{"compound": "free-standing Hf0.5Zr0.5O2 slab (parent phase: monoclinic P21/c, orientation: (-111), cation layers: 6)", "system": "Hf and Zr in alternate planes, with 2 H2O taken up on each face, doped with 1 Sr for Hf and 1 O vacancy per 44 Å² cell, dopants in the second cation layer at the face with the higher vacuum level before doping", "method": "r²SCAN+rVV10", "remark": "not checked against measurements", "mean effective coordination number of Sr": 7.5, "mean bond length of Sr [Å]": 2.469, "mean Bader charge of Sr [e]": 1.60, "shortest distance from Sr to O vacancy [Å]": 3.63, "mean change in the bond vectors far from the dopants [Å]": 0.02}